Calculations on an O atom (bonded to 1 In and 2 Zn; 3.25 Å from the defect) at an O vacancy holding one H (charge +1; as H on metal; the missing O was bonded to 1 In and 2 Zn; nearest metals Zn at 1.7 Å, Zn at 1.7 Å, Zn at 2.8 Å, In at 3.0 Å and In at 3.3 Å) in amorphous In-Ga-Zn oxide (In:Ga:Zn = 1:1:4) with DFT (r2SCAN) (remark: not checked against measurements; a learned potential made the glass; includes a lasting rearrangement of the glass; without the cell's charged background, about 0.2 eV higher per unit of positive charge; with the core hole its sign may differ) yield an initial-state O 1s binding energy relative to the average for oxygen in the defect-free film of -0.49 eV and an O 1s binding energy shift in the initial-state approximation, relative to the same atom without the defect of -0.24 eV. With DFT (r2SCAN), we obtain for an O atom (bonded to 3 In and 1 Ga; 3.50 Å from the defect) at an O vacancy (charge +2; the missing O was bonded to 3 In and 2 Zn; nearest metals In at 2.3 Å, Zn at 2.5 Å, In at 2.5 Å, Zn at 2.5 Å and In at 2.6 Å) in amorphous 4:1:1 indium-gallium-zinc oxide (remark: not checked against measurements; a learned potential made the glass; includes a lasting rearrangement of the glass; without the cell's charged background, about 0.2 eV higher per unit of positive charge; with the core hole its sign may differ) an initial-state O 1s binding energy relative to the average for oxygen in the defect-free film of 0.30 eV and an O 1s binding energy shift in the initial-state approximation, relative to the same atom without the defect of 0.08 eV. With DFT (r2SCAN), we obtain for an O atom (neighbours Ga at 1.87 Å (which has 4 O), Ga at 1.90 Å (4 O), Ga at 2.03 Å (4 O); 2.38 Å from the defect) at an O vacancy (charge 0; the missing O was bonded to 1 In and 2 Ga; nearest metals Ga at 1.4 Å, In at 1.7 Å, Ga at 2.6 Å, Ga at 3.5 Å and Ga at 3.5 Å) in amorphous In-Ga-O with In:Ga = 1:5 (remark: not checked against measurements; a learned potential made the glass; includes a lasting rearrangement of the glass; with the core hole its sign may differ) an initial-state O 1s binding energy relative to the average for oxygen in the defect-free film of 0.14 eV and an O 1s binding energy shift in the initial-state approximation, relative to the same atom without the defect of 1.16 eV. Calculations on an O atom (bonded to 1 Ga and 2 Zn; 2.54 Å from the defect) at an O vacancy with one H 2.2 Å away (charge -1; as H on metal; the missing O was bonded to 3 Ga; the metals nearest to the vacant site are Ga at 1.6 Å, Ga at 1.6 Å, Ga at 2.5 Å, Ga at 3.2 Å and Ga at 3.3 Å) in amorphous In-Ga-Zn oxide (In:Ga:Zn = 1:3:2) with DFT (r2SCAN) (remark: not checked against measurements; a learned potential made the glass; metals trap two of the electrons, and in HSE06 such forms are almost never as stable as charge +1; without the cell's charged background, about 0.2 eV higher per unit of positive charge; with the core hole its sign may differ) yield an initial-state O 1s binding energy relative to the average for oxygen in the defect-free film of -0.42 eV and an O 1s binding energy shift in the initial-state approximation, relative to the same atom without the defect of -0.26 eV.